Relaxed structures from a DFT study of an adlayer of C2H4 on Rh(100)

They can include metastable forms and reference structures, such as a clean host or a free molecule. Learned potentials proposed many of the starting structures, and made any amorphous part.

A slab (C8H16Rh80), relaxed in rev-vdW-DF2 with the first 48 atoms held:
104
Lattice="10.7803 0 0 0 10.7803 0 0 0 25" pbc="T T F"
Rh 0 0 6
Rh 2.695 0 6
Rh 5.39 0 6
Rh 8.085 0 6
Rh 0 2.695 6
Rh 2.695 2.695 6
Rh 5.39 2.695 6
Rh 8.085 2.695 6
Rh 0 5.39 6
Rh 2.695 5.39 6
Rh 5.39 5.39 6
Rh 8.085 5.39 6
Rh 0 8.085 6
Rh 2.695 8.085 6
Rh 5.39 8.085 6
Rh 8.085 8.085 6
Rh 1.347 1.347 7.906
Rh 4.043 1.347 7.906
Rh 6.738 1.347 7.906
Rh 9.433 1.347 7.906
Rh 1.347 4.043 7.906
Rh 4.043 4.043 7.906
Rh 6.738 4.043 7.906
Rh 9.433 4.043 7.906
Rh 1.347 6.738 7.906
Rh 4.043 6.738 7.906
Rh 6.738 6.738 7.906
Rh 9.433 6.738 7.906
Rh 1.347 9.433 7.906
Rh 4.043 9.433 7.906
Rh 6.738 9.433 7.906
Rh 9.433 9.433 7.906
Rh 0 0 9.811
Rh 2.695 0 9.811
Rh 5.39 0 9.811
Rh 8.085 0 9.811
Rh 0 2.695 9.811
Rh 2.695 2.695 9.811
Rh 5.39 2.695 9.811
Rh 8.085 2.695 9.811
Rh 0 5.39 9.811
Rh 2.695 5.39 9.811
Rh 5.39 5.39 9.811
Rh 8.085 5.39 9.811
Rh 0 8.085 9.811
Rh 2.695 8.085 9.811
Rh 5.39 8.085 9.811
Rh 8.085 8.085 9.811
Rh 1.349 1.342 11.731
Rh 6.74 1.342 11.731
Rh 1.35 4.048 11.745
Rh 6.741 4.048 11.745
Rh 1.348 6.741 11.725
Rh 4.045 6.732 11.729
Rh 6.738 6.741 11.725
Rh 9.435 6.732 11.729
Rh 1.35 9.427 11.725
Rh 4.041 9.434 11.728
Rh 6.74 9.427 11.725
Rh 9.431 9.434 11.729
Rh 4.041 1.357 11.752
Rh 9.431 1.357 11.752
Rh 4.038 4.035 11.767
Rh 9.428 4.035 11.767
Rh 0.002 5.4 13.54
Rh 5.392 5.4 13.54
Rh 5.389 8.097 13.537
Rh 10.779 8.097 13.537
Rh 2.696 10.764 13.547
Rh 5.389 10.765 13.541
Rh 8.086 10.764 13.547
Rh 10.779 10.765 13.541
Rh 0.035 2.687 13.614
Rh 2.661 2.674 13.615
Rh 5.426 2.687 13.614
Rh 8.052 2.673 13.615
Rh 2.694 5.434 13.614
Rh 8.084 5.434 13.614
Rh 2.698 8.069 13.609
Rh 8.088 8.069 13.609
C 2.088 2.49 15.657
C 7.479 2.49 15.657
C 0.636 2.635 15.658
C 6.027 2.636 15.658
C 2.7 6.063 15.652
C 8.089 6.063 15.652
C 2.7 7.523 15.657
C 8.09 7.523 15.657
H 2.466 1.5 15.95
H 7.856 1.499 15.95
H 0.062 1.766 16.013
H 5.452 1.768 16.013
H 0.248 3.589 16.044
H 5.64 3.591 16.044
H 1.783 5.587 16.03
H 3.619 5.585 16.025
H 7.172 5.587 16.029
H 9.007 5.585 16.025
H 1.784 8.007 16.025
H 3.616 8.009 16.024
H 7.173 8.007 16.025
H 9.005 8.008 16.025
H 2.669 3.312 16.095
H 8.061 3.311 16.095

A slab (C8H16Rh80), relaxed in rev-vdW-DF2 with the first 48 atoms held:
104
Lattice="10.7803 0 0 0 10.7803 0 0 0 25" pbc="T T F"
Rh 0 0 6
Rh 2.695 0 6
Rh 5.39 0 6
Rh 8.085 0 6
Rh 0 2.695 6
Rh 2.695 2.695 6
Rh 5.39 2.695 6
Rh 8.085 2.695 6
Rh 0 5.39 6
Rh 2.695 5.39 6
Rh 5.39 5.39 6
Rh 8.085 5.39 6
Rh 0 8.085 6
Rh 2.695 8.085 6
Rh 5.39 8.085 6
Rh 8.085 8.085 6
Rh 1.347 1.347 7.906
Rh 4.043 1.347 7.906
Rh 6.738 1.347 7.906
Rh 9.433 1.347 7.906
Rh 1.347 4.043 7.906
Rh 4.043 4.043 7.906
Rh 6.738 4.043 7.906
Rh 9.433 4.043 7.906
Rh 1.347 6.738 7.906
Rh 4.043 6.738 7.906
Rh 6.738 6.738 7.906
Rh 9.433 6.738 7.906
Rh 1.347 9.433 7.906
Rh 4.043 9.433 7.906
Rh 6.738 9.433 7.906
Rh 9.433 9.433 7.906
Rh 0 0 9.811
Rh 2.695 0 9.811
Rh 5.39 0 9.811
Rh 8.085 0 9.811
Rh 0 2.695 9.811
Rh 2.695 2.695 9.811
Rh 5.39 2.695 9.811
Rh 8.085 2.695 9.811
Rh 0 5.39 9.811
Rh 2.695 5.39 9.811
Rh 5.39 5.39 9.811
Rh 8.085 5.39 9.811
Rh 0 8.085 9.811
Rh 2.695 8.085 9.811
Rh 5.39 8.085 9.811
Rh 8.085 8.085 9.811
Rh 4.026 1.341 11.722
Rh 9.417 1.329 11.722
Rh 1.325 1.361 11.724
Rh 6.741 1.371 11.735
Rh 1.353 4.042 11.722
Rh 4.043 4.048 11.737
Rh 6.743 4.04 11.721
Rh 9.433 4.044 11.737
Rh 1.348 6.712 11.742
Rh 6.713 6.72 11.73
Rh 4.033 6.77 11.745
Rh 9.428 6.757 11.747
Rh 1.349 9.429 11.737
Rh 4.049 9.438 11.72
Rh 6.739 9.43 11.735
Rh 9.439 9.427 11.722
Rh 5.384 0.022 13.521
Rh 10.77 0.008 13.518
Rh 2.684 2.679 13.52
Rh 8.075 5.396 13.52
Rh 2.706 0.046 13.604
Rh 8.09 0.018 13.589
Rh 5.394 2.657 13.595
Rh 8.065 2.684 13.585
Rh -0.001 5.407 13.587
Rh 2.672 5.39 13.584
Rh 5.37 8.093 13.575
Rh 10.761 8.078 13.577
Rh 0.025 2.667 13.664
Rh 5.413 5.395 13.659
Rh 2.714 8.083 13.661
Rh 8.103 8.057 13.668
C 2.61 9.285 15.45
C 9.66 2.784 15.475
H 4.926 3.18 15.525
H 8.597 3.152 15.517
C 10.683 3.796 15.482
C 5.292 4.244 15.469
H 3.212 4.901 15.517
H 10.329 4.863 15.528
C 4.275 5.266 15.471
C 1.62 8.237 15.489
C 6.977 8.202 15.485
H 0.55 8.567 15.531
H 5.916 8.566 15.525
C 7.994 9.223 15.47
H 2.206 10.34 15.5
H 7.623 10.287 15.515
H 9.804 1.862 16.044
H 6.208 4.395 16.047
H 8.91 9.078 16.048
H 3.532 9.173 16.026
H 0.818 3.634 16.058
H 4.426 6.179 16.054
H 1.801 7.339 16.087
H 7.132 7.289 16.067

A slab (C8H16Rh80), relaxed in rev-vdW-DF2 with the first 48 atoms held:
104
Lattice="10.7803 0 0 0 10.7803 0 0 0 25" pbc="T T F"
Rh 0 0 6
Rh 2.695 0 6
Rh 5.39 0 6
Rh 8.085 0 6
Rh 0 2.695 6
Rh 2.695 2.695 6
Rh 5.39 2.695 6
Rh 8.085 2.695 6
Rh 0 5.39 6
Rh 2.695 5.39 6
Rh 5.39 5.39 6
Rh 8.085 5.39 6
Rh 0 8.085 6
Rh 2.695 8.085 6
Rh 5.39 8.085 6
Rh 8.085 8.085 6
Rh 1.347 1.347 7.906
Rh 4.043 1.347 7.906
Rh 6.738 1.347 7.906
Rh 9.433 1.347 7.906
Rh 1.347 4.043 7.906
Rh 4.043 4.043 7.906
Rh 6.738 4.043 7.906
Rh 9.433 4.043 7.906
Rh 1.347 6.738 7.906
Rh 4.043 6.738 7.906
Rh 6.738 6.738 7.906
Rh 9.433 6.738 7.906
Rh 1.347 9.433 7.906
Rh 4.043 9.433 7.906
Rh 6.738 9.433 7.906
Rh 9.433 9.433 7.906
Rh 0 0 9.811
Rh 2.695 0 9.811
Rh 5.39 0 9.811
Rh 8.085 0 9.811
Rh 0 2.695 9.811
Rh 2.695 2.695 9.811
Rh 5.39 2.695 9.811
Rh 8.085 2.695 9.811
Rh 0 5.39 9.811
Rh 2.695 5.39 9.811
Rh 5.39 5.39 9.811
Rh 8.085 5.39 9.811
Rh 0 8.085 9.811
Rh 2.695 8.085 9.811
Rh 5.39 8.085 9.811
Rh 8.085 8.085 9.811
Rh 1.356 1.339 11.748
Rh 9.433 1.348 11.741
Rh 6.729 1.356 11.748
Rh 1.346 4.048 11.731
Rh 4.034 4.034 11.748
Rh 6.743 4.045 11.731
Rh 9.436 4.036 11.727
Rh 1.354 6.741 11.727
Rh 4.043 6.738 11.741
Rh 6.731 6.734 11.727
Rh 9.433 6.738 11.711
Rh 1.342 9.431 11.731
Rh 4.051 9.442 11.748
Rh 6.74 9.428 11.731
Rh 9.429 9.439 11.727
Rh 4.043 1.348 11.789
Rh 8.097 2.704 13.543
Rh 2.686 5.402 13.543
Rh 8.1 5.403 13.539
Rh 10.768 5.405 13.539
Rh 5.399 8.073 13.543
Rh 8.098 8.071 13.539
Rh 10.766 8.073 13.539
Rh 10.768 10.771 13.543
Rh 0.015 2.701 13.606
Rh 2.647 2.713 13.622
Rh 5.408 2.743 13.622
Rh 5.396 5.375 13.605
Rh 2.689 8.1 13.606
Rh 2.677 10.733 13.622
Rh 5.438 10.763 13.622
Rh 8.07 10.774 13.606
C 0.542 2.75 15.657
C 1.997 2.861 15.654
C 5.552 3.394 15.655
C 5.441 4.849 15.657
C 2.647 8.628 15.658
C 2.534 10.083 15.655
C 6.089 10.619 15.655
C 7.544 10.73 15.657
H 7.958 0.894 16.04
H 0.129 1.806 16.041
H 6.53 2.998 15.967
H 10.765 3.63 16.009
H 2.393 3.84 15.965
H 4.497 5.263 16.04
H 6.322 5.406 16.009
H 1.767 8.071 16.011
H 3.591 8.215 16.039
H 5.693 9.64 15.967
H 8.101 9.85 16.01
H 1.556 10.479 15.968
H 5.539 0.681 16.094
H 2.547 2.019 16.095
H 4.709 2.845 16.094
H 3.377 10.633 16.094

A slab (C8H16Rh80), relaxed in rev-vdW-DF2 with the first 48 atoms held:
104
Lattice="10.7803 0 0 0 10.7803 0 0 0 25" pbc="T T F"
Rh 0 0 6
Rh 2.695 0 6
Rh 5.39 0 6
Rh 8.085 0 6
Rh 0 2.695 6
Rh 2.695 2.695 6
Rh 5.39 2.695 6
Rh 8.085 2.695 6
Rh 0 5.39 6
Rh 2.695 5.39 6
Rh 5.39 5.39 6
Rh 8.085 5.39 6
Rh 0 8.085 6
Rh 2.695 8.085 6
Rh 5.39 8.085 6
Rh 8.085 8.085 6
Rh 1.347 1.347 7.906
Rh 4.043 1.347 7.906
Rh 6.738 1.347 7.906
Rh 9.433 1.347 7.906
Rh 1.347 4.043 7.906
Rh 4.043 4.043 7.906
Rh 6.738 4.043 7.906
Rh 9.433 4.043 7.906
Rh 1.347 6.738 7.906
Rh 4.043 6.738 7.906
Rh 6.738 6.738 7.906
Rh 9.433 6.738 7.906
Rh 1.347 9.433 7.906
Rh 4.043 9.433 7.906
Rh 6.738 9.433 7.906
Rh 9.433 9.433 7.906
Rh 0 0 9.811
Rh 2.695 0 9.811
Rh 5.39 0 9.811
Rh 8.085 0 9.811
Rh 0 2.695 9.811
Rh 2.695 2.695 9.811
Rh 5.39 2.695 9.811
Rh 8.085 2.695 9.811
Rh 0 5.39 9.811
Rh 2.695 5.39 9.811
Rh 5.39 5.39 9.811
Rh 8.085 5.39 9.811
Rh 0 8.085 9.811
Rh 2.695 8.085 9.811
Rh 5.39 8.085 9.811
Rh 8.085 8.085 9.811
Rh 1.342 1.341 11.72
Rh 9.431 1.345 11.736
Rh 4.041 1.351 11.736
Rh 6.732 1.354 11.72
Rh 1.371 4.021 11.728
Rh 6.734 4.025 11.741
Rh 4.041 4.072 11.738
Rh 9.454 4.052 11.729
Rh 1.347 6.736 11.736
Rh 4.038 6.742 11.722
Rh 6.737 6.739 11.736
Rh 9.428 6.733 11.722
Rh 4.064 9.424 11.729
Rh 9.431 9.403 11.738
Rh 1.344 9.45 11.741
Rh 6.761 9.454 11.728
Rh 0.011 2.698 13.517
Rh 8.094 5.373 13.523
Rh 2.704 8.103 13.523
Rh 5.401 10.777 13.517
Rh 5.41 2.707 13.585
Rh 8.082 2.736 13.597
Rh 2.718 5.394 13.584
Rh 5.39 5.377 13.583
Rh 0 8.099 13.584
Rh 8.108 8.082 13.584
Rh 2.692 10.74 13.597
Rh 0.02 10.769 13.585
Rh 2.671 2.698 13.657
Rh 10.755 5.361 13.666
Rh 5.365 8.115 13.667
Rh 8.062 10.778 13.657
C 9.189 0.124 15.473
H 3.165 0.48 15.52
H 10.256 0.475 15.519
C 8.18 1.153 15.466
C 2.791 1.542 15.465
H 4.867 2.219 15.518
H 8.554 2.215 15.52
C 3.8 2.571 15.473
C 1.135 5.477 15.471
H 2.193 5.86 15.514
H 5.829 5.935 15.544
C 0.102 6.479 15.489
C 5.49 7.004 15.494
H 0.445 7.548 15.538
H 7.582 7.621 15.517
C 6.524 8.005 15.473
H 7.262 1.01 16.043
H 1.873 1.685 16.043
H 1.001 4.551 16.037
H 6.391 8.934 16.035
H 3.642 3.482 16.057
H 9.97 6.305 16.067
H 4.577 7.182 16.07
H 9.03 9.993 16.057

A slab (C10H20Rh80), relaxed in rev-vdW-DF2 with the first 48 atoms held:
110
Lattice="10.7803 0 0 0 10.7803 0 0 0 25" pbc="T T F"
Rh 0 0 6
Rh 2.695 0 6
Rh 5.39 0 6
Rh 8.085 0 6
Rh 0 2.695 6
Rh 2.695 2.695 6
Rh 5.39 2.695 6
Rh 8.085 2.695 6
Rh 0 5.39 6
Rh 2.695 5.39 6
Rh 5.39 5.39 6
Rh 8.085 5.39 6
Rh 0 8.085 6
Rh 2.695 8.085 6
Rh 5.39 8.085 6
Rh 8.085 8.085 6
Rh 1.347 1.347 7.906
Rh 4.043 1.347 7.906
Rh 6.738 1.347 7.906
Rh 9.433 1.347 7.906
Rh 1.347 4.043 7.906
Rh 4.043 4.043 7.906
Rh 6.738 4.043 7.906
Rh 9.433 4.043 7.906
Rh 1.347 6.738 7.906
Rh 4.043 6.738 7.906
Rh 6.738 6.738 7.906
Rh 9.433 6.738 7.906
Rh 1.347 9.433 7.906
Rh 4.043 9.433 7.906
Rh 6.738 9.433 7.906
Rh 9.433 9.433 7.906
Rh 0 0 9.811
Rh 2.695 0 9.811
Rh 5.39 0 9.811
Rh 8.085 0 9.811
Rh 0 2.695 9.811
Rh 2.695 2.695 9.811
Rh 5.39 2.695 9.811
Rh 8.085 2.695 9.811
Rh 0 5.39 9.811
Rh 2.695 5.39 9.811
Rh 5.39 5.39 9.811
Rh 8.085 5.39 9.811
Rh 0 8.085 9.811
Rh 2.695 8.085 9.811
Rh 5.39 8.085 9.811
Rh 8.085 8.085 9.811
Rh 1.358 1.339 11.74
Rh 9.431 1.346 11.739
Rh 6.727 1.359 11.748
Rh 1.345 4.046 11.726
Rh 4.035 4.032 11.743
Rh 6.744 4.048 11.738
Rh 9.432 4.037 11.729
Rh 1.358 6.741 11.72
Rh 4.043 6.74 11.735
Rh 6.732 6.733 11.734
Rh 9.437 6.738 11.718
Rh 1.343 9.433 11.723
Rh 4.056 9.444 11.747
Rh 6.745 9.423 11.742
Rh 9.421 9.435 11.741
Rh 4.04 1.347 11.786
Rh 8.092 2.697 13.542
Rh 0.01 5.396 13.53
Rh 2.688 5.402 13.535
Rh 0.007 8.084 13.525
Rh 5.391 8.079 13.541
Rh 10.772 10.773 13.538
Rh 8.07 0.012 13.609
Rh 0.012 2.689 13.599
Rh 2.641 2.708 13.623
Rh 5.397 2.746 13.624
Rh 5.369 5.378 13.599
Rh 8.122 5.412 13.595
Rh 8.104 8.043 13.612
Rh 2.691 8.099 13.605
Rh 2.677 10.73 13.622
Rh 5.437 10.77 13.623
C 5.45 3.449 15.649
C 5.143 4.877 15.641
C 8.567 5.935 15.602
C 8.258 7.366 15.632
C 7.544 0.134 15.658
C 0.505 2.673 15.654
C 1.958 2.817 15.651
C 2.66 8.616 15.656
C 2.54 10.071 15.654
C 6.103 10.684 15.654
H 9.622 5.692 15.813
H 4.114 5.142 15.924
H 7.865 1.137 15.976
H 0.115 1.71 16.016
H 6.464 3.189 15.989
H 10.71 3.527 16.038
H 2.326 3.8 15.98
H 9.072 8.018 15.987
H 1.786 8.054 16.017
H 3.61 8.209 16.036
H 5.785 9.683 15.984
H 1.56 10.459 15.97
H 5.486 0.705 16.082
H 2.525 1.983 16.085
H 4.68 2.794 16.077
H 7.887 5.253 16.134
H 5.874 5.555 16.102
H 7.281 7.633 16.062
H 8.174 10.122 16.084
H 3.38 10.623 16.094

A slab (C10H20Rh80), relaxed in rev-vdW-DF2 with the first 48 atoms held:
110
Lattice="10.7803 0 0 0 10.7803 0 0 0 25" pbc="T T F"
Rh 0 0 6
Rh 2.695 0 6
Rh 5.39 0 6
Rh 8.085 0 6
Rh 0 2.695 6
Rh 2.695 2.695 6
Rh 5.39 2.695 6
Rh 8.085 2.695 6
Rh 0 5.39 6
Rh 2.695 5.39 6
Rh 5.39 5.39 6
Rh 8.085 5.39 6
Rh 0 8.085 6
Rh 2.695 8.085 6
Rh 5.39 8.085 6
Rh 8.085 8.085 6
Rh 1.347 1.347 7.906
Rh 4.043 1.347 7.906
Rh 6.738 1.347 7.906
Rh 9.433 1.347 7.906
Rh 1.347 4.043 7.906
Rh 4.043 4.043 7.906
Rh 6.738 4.043 7.906
Rh 9.433 4.043 7.906
Rh 1.347 6.738 7.906
Rh 4.043 6.738 7.906
Rh 6.738 6.738 7.906
Rh 9.433 6.738 7.906
Rh 1.347 9.433 7.906
Rh 4.043 9.433 7.906
Rh 6.738 9.433 7.906
Rh 9.433 9.433 7.906
Rh 0 0 9.811
Rh 2.695 0 9.811
Rh 5.39 0 9.811
Rh 8.085 0 9.811
Rh 0 2.695 9.811
Rh 2.695 2.695 9.811
Rh 5.39 2.695 9.811
Rh 8.085 2.695 9.811
Rh 0 5.39 9.811
Rh 2.695 5.39 9.811
Rh 5.39 5.39 9.811
Rh 8.085 5.39 9.811
Rh 0 8.085 9.811
Rh 2.695 8.085 9.811
Rh 5.39 8.085 9.811
Rh 8.085 8.085 9.811
Rh 1.343 1.335 11.736
Rh 6.752 1.342 11.739
Rh 4.017 1.358 11.738
Rh 9.456 1.371 11.743
Rh 1.347 4.041 11.737
Rh 6.731 4.034 11.729
Rh 4.056 4.059 11.74
Rh 9.412 4.057 11.733
Rh 1.351 6.736 11.723
Rh 6.734 6.742 11.735
Rh 9.444 6.721 11.722
Rh 4.037 6.751 11.727
Rh 1.356 9.423 11.738
Rh 4.04 9.439 11.728
Rh 6.734 9.441 11.747
Rh 9.428 9.413 11.732
Rh 8.089 2.696 13.528
Rh 2.71 5.404 13.523
Rh 0.002 8.072 13.522
Rh 5.377 8.102 13.526
Rh 2.694 10.775 13.539
Rh 5.376 0.031 13.608
Rh 2.725 2.695 13.587
Rh 5.399 2.664 13.601
Rh 5.352 5.39 13.602
Rh 10.775 5.422 13.578
Rh 8.085 8.1 13.575
Rh 10.756 10.743 13.606
Rh 8.128 10.776 13.602
Rh 10.768 2.678 13.672
Rh 8.089 5.369 13.658
Rh 2.699 8.082 13.738
C 1.23 2.898 15.448
H 2.247 3.385 15.464
C 0.12 3.818 15.469
H 0.382 4.913 15.51
C 6.936 5.462 15.465
H 5.868 5.825 15.518
C 7.952 6.484 15.489
H 7.586 7.542 15.534
C 5.236 0.652 15.64
C 5.508 2.088 15.637
C 10.178 10.477 15.631
C 8.734 10.711 15.64
C 2.355 7.4 15.766
C 2.979 8.671 15.793
H 10.484 9.455 15.905
H 4.221 0.379 15.96
H 8.419 0.91 16.031
H 6.522 2.373 15.956
H 7.083 4.544 16.04
H 2.94 6.503 16.001
H 1.286 7.312 15.98
H 4.043 8.752 16.03
H 2.385 9.558 16.041
H 8.116 9.887 16.026
H 6.005 0.005 16.084
H 0.015 0.457 16.129
H 1.19 1.997 16.062
H 4.735 2.736 16.077
H 10.021 3.594 16.082
H 8.862 6.329 16.075

A slab (C10H20Rh80), relaxed in rev-vdW-DF2 with the first 48 atoms held:
110
Lattice="10.7803 0 0 0 10.7803 0 0 0 25" pbc="T T F"
Rh 0 0 6
Rh 2.695 0 6
Rh 5.39 0 6
Rh 8.085 0 6
Rh 0 2.695 6
Rh 2.695 2.695 6
Rh 5.39 2.695 6
Rh 8.085 2.695 6
Rh 0 5.39 6
Rh 2.695 5.39 6
Rh 5.39 5.39 6
Rh 8.085 5.39 6
Rh 0 8.085 6
Rh 2.695 8.085 6
Rh 5.39 8.085 6
Rh 8.085 8.085 6
Rh 1.347 1.347 7.906
Rh 4.043 1.347 7.906
Rh 6.738 1.347 7.906
Rh 9.433 1.347 7.906
Rh 1.347 4.043 7.906
Rh 4.043 4.043 7.906
Rh 6.738 4.043 7.906
Rh 9.433 4.043 7.906
Rh 1.347 6.738 7.906
Rh 4.043 6.738 7.906
Rh 6.738 6.738 7.906
Rh 9.433 6.738 7.906
Rh 1.347 9.433 7.906
Rh 4.043 9.433 7.906
Rh 6.738 9.433 7.906
Rh 9.433 9.433 7.906
Rh 0 0 9.811
Rh 2.695 0 9.811
Rh 5.39 0 9.811
Rh 8.085 0 9.811
Rh 0 2.695 9.811
Rh 2.695 2.695 9.811
Rh 5.39 2.695 9.811
Rh 8.085 2.695 9.811
Rh 0 5.39 9.811
Rh 2.695 5.39 9.811
Rh 5.39 5.39 9.811
Rh 8.085 5.39 9.811
Rh 0 8.085 9.811
Rh 2.695 8.085 9.811
Rh 5.39 8.085 9.811
Rh 8.085 8.085 9.811
Rh 1.343 1.342 11.738
Rh 6.749 1.342 11.746
Rh 4.032 1.353 11.746
Rh 9.437 1.353 11.738
Rh 6.731 4.035 11.741
Rh 9.431 4.043 11.733
Rh 1.356 4.051 11.737
Rh 1.347 6.743 11.723
Rh 4.046 6.735 11.725
Rh 6.734 6.741 11.725
Rh 9.433 6.733 11.723
Rh 1.35 9.433 11.733
Rh 4.049 9.44 11.741
Rh 9.424 9.425 11.737
Rh 4.036 4.036 11.762
Rh 6.744 9.439 11.762
Rh 8.087 2.703 13.544
Rh 5.394 5.39 13.54
Rh 10.775 5.396 13.531
Rh 0.005 8.08 13.531
Rh 5.387 8.086 13.54
Rh 2.693 10.772 13.544
Rh 5.378 0.027 13.618
Rh 8.13 0.002 13.619
Rh 0.016 2.724 13.596
Rh 2.65 2.693 13.619
Rh 5.402 2.668 13.618
Rh 2.704 5.443 13.614
Rh 8.076 5.403 13.603
Rh 8.077 8.032 13.614
Rh 2.704 8.072 13.603
Rh 10.764 10.752 13.596
C 8.828 0.032 15.644
C 1.952 2.664 15.643
C 0.536 3.025 15.626
C 2.779 6.109 15.645
C 8.002 7.368 15.646
C 10.245 10.454 15.627
C 5.264 0.629 15.656
C 5.517 2.068 15.656
C 8.007 5.907 15.654
C 2.774 7.57 15.654
H 0.317 4.072 15.881
H 10.465 9.406 15.883
H 4.256 0.326 15.975
H 8.607 1.051 15.993
H 2.173 1.645 15.993
H 6.525 2.372 15.975
H 7.084 5.42 16.002
H 3.711 5.636 15.994
H 7.07 7.841 15.995
H 3.697 8.057 16.002
H 0.171 0.36 16.114
H 10.609 2.339 16.115
H 4.734 2.706 16.088
H 2.636 3.412 16.067
H 8.913 5.429 16.053
H 1.877 5.634 16.057
H 8.904 7.843 16.056
H 1.868 8.048 16.053
H 8.145 10.064 16.067
H 6.048 10.772 16.088

A slab (C10H20Rh80), relaxed in rev-vdW-DF2 with the first 48 atoms held:
110
Lattice="10.7803 0 0 0 10.7803 0 0 0 25" pbc="T T F"
Rh 0 0 6
Rh 2.695 0 6
Rh 5.39 0 6
Rh 8.085 0 6
Rh 0 2.695 6
Rh 2.695 2.695 6
Rh 5.39 2.695 6
Rh 8.085 2.695 6
Rh 0 5.39 6
Rh 2.695 5.39 6
Rh 5.39 5.39 6
Rh 8.085 5.39 6
Rh 0 8.085 6
Rh 2.695 8.085 6
Rh 5.39 8.085 6
Rh 8.085 8.085 6
Rh 1.347 1.347 7.906
Rh 4.043 1.347 7.906
Rh 6.738 1.347 7.906
Rh 9.433 1.347 7.906
Rh 1.347 4.043 7.906
Rh 4.043 4.043 7.906
Rh 6.738 4.043 7.906
Rh 9.433 4.043 7.906
Rh 1.347 6.738 7.906
Rh 4.043 6.738 7.906
Rh 6.738 6.738 7.906
Rh 9.433 6.738 7.906
Rh 1.347 9.433 7.906
Rh 4.043 9.433 7.906
Rh 6.738 9.433 7.906
Rh 9.433 9.433 7.906
Rh 0 0 9.811
Rh 2.695 0 9.811
Rh 5.39 0 9.811
Rh 8.085 0 9.811
Rh 0 2.695 9.811
Rh 2.695 2.695 9.811
Rh 5.39 2.695 9.811
Rh 8.085 2.695 9.811
Rh 0 5.39 9.811
Rh 2.695 5.39 9.811
Rh 5.39 5.39 9.811
Rh 8.085 5.39 9.811
Rh 0 8.085 9.811
Rh 2.695 8.085 9.811
Rh 5.39 8.085 9.811
Rh 8.085 8.085 9.811
Rh 1.352 1.336 11.718
Rh 4.052 1.345 11.722
Rh 9.43 1.344 11.736
Rh 6.737 1.376 11.735
Rh 1.333 4.027 11.727
Rh 9.436 4.04 11.738
Rh 4.045 4.05 11.729
Rh 6.758 4.066 11.741
Rh 1.352 6.718 11.735
Rh 6.71 6.722 11.746
Rh 9.437 6.743 11.741
Rh 4.02 6.757 11.732
Rh 1.344 9.435 11.731
Rh 4.044 9.436 11.721
Rh 6.746 9.412 11.729
Rh 9.436 9.437 11.742
Rh 2.718 0.02 13.534
Rh 2.693 2.678 13.51
Rh 8.086 2.704 13.53
Rh 0.016 5.379 13.534
Rh 5.376 8.091 13.522
Rh 8.049 0.006 13.609
Rh 5.387 2.668 13.584
Rh 2.657 5.381 13.588
Rh 8.079 8.118 13.584
Rh 10.768 8.09 13.567
Rh 0.006 10.758 13.581
Rh 5.423 10.774 13.599
Rh 0.007 2.701 13.692
Rh 5.383 5.41 13.662
Rh 8.104 5.382 13.685
Rh 2.708 8.103 13.687
C 0.271 1.429 15.515
H 4.865 3.191 15.506
C 5.227 4.255 15.466
H 3.138 4.871 15.507
C 4.195 5.262 15.457
C 7.961 6.674 15.497
C 7.453 0.062 15.647
H 8.508 7.648 15.583
C 1.612 7.995 15.571
H 0.601 8.453 15.649
C 5.998 10.682 15.638
H 10.449 0.501 15.653
C 8.75 5.499 15.698
C 2.741 8.861 15.678
H 1.321 1.331 15.804
C 10.394 2.671 15.765
H 9.836 5.61 15.832
H 2.581 9.945 15.789
H 6.943 6.708 15.89
H 7.813 1.037 16.008
H 9.322 2.671 15.988
H 1.661 6.983 15.98
H 5.633 9.7 15.972
H 5.413 0.732 16.064
H 6.123 4.408 16.074
H 4.327 6.171 16.052
H 8.027 10.005 16.07
H 0.176 3.478 16.244
H 3.651 8.509 16.174
H 8.325 4.655 16.25
